Calculated properties

crystal & space group & case & theory & density of states within about 0.4 eV of the Fermi level [states/eV per atom] & spin polarisation near the Fermi level [%] & net spin moment of the cell [μB] & largest spin moment on one atom [μB] \\
\hline
CuNpPO & P4/nmm & neutral Cu on the P site, supercell size: 32 atoms & r2SCAN meta-GGA & 0.440 & 84.29 & 26 & 3.446 \\